First-principles data

We ran HSE06 on LaGaTe$_2$ (P2$_1$/m) and found that its net spin moment is 0.0 μB/atom.

We ran r2SCAN+rVV10 on Pt$_3$Te$_2$ (Cmcm) and found that its net spin moment is 0.0 μB/atom.

We ran r2SCAN on KPd$_5$As$_3$ (Cmcm) and found that its net spin moment is 0.0 μB/atom.

When cesium bismuth molybdate (Pccm) is calculated with r2SCAN, the net spin moment is 0.0 μB/atom.